formula	space group	method	cell volume per atom [Å3/atom]
InRbSe	Cmcm	MACE-MPA-0 (machine-learned potential)	35